Simulation summary

PET-OMAD, on a structure that it relaxed and DFT didn't run on monoclinic Li2HfO3 in C2/c, partner: Li(110) finished: MLIP work of adhesion W_ad with Li(110) (MLIP-relaxed structure, no DFT relaxation) = 1.03 J m⁻²